DFT results

1. NbWN2I2 (space group Cm): DFT (LDA) N(E) within ~0.2 eV of EF 0.333 states/eV per atom
2. In2PSb (space group P3m1), (11-20) surface, 6.7 Å film: HSE06+D3(BJ) computed minimum direct band gap 1.718 eV
3. Ga5As2Sb3 (space group R3m): DFT-PBE a-axis length 4.272 Å, c lattice constant 52.19 Å, ρ 5.216 g/cm^3, avg. NN distance rNN 2.578 Å, minimum nearest-neighbour distance 2.484 Å
4. ordered In0.8Al0.1Ga0.1P0.2As0.8 (space group Pm): rSCAN (remark: doubtful: it includes the strain energy of another functional's geometry) energy of mixing ΔE_mix (reference states: In4AlPAs4 and In4GaPAs4, both in space group R3m) 0.756 meV atom⁻¹
5. Y2Sc3N5 (space group R-3m): DFT (LDA) a-axis length 3.246 Å, c lattice constant 39.75 Å
6. CoNi2Si6 (space group I4/mmm), (100) face, slab thickness = 7.6 Å: SevenNet-l3i5 (machine-learned potential) surface energy 1.27 J m⁻²
7. MoSiC2 (space group P-4m2), Si_Mo (q = 0) center, 32 atoms per supercell: DFT-PBEsol N(E) within ~0.4 eV of EF 0.599 states/eV per atom
8. K2MgZnF6 (space group I4/mmm), Cs substituting for K, 1 in 6: DFT-PBE substitution energy E_sub 0.60 eV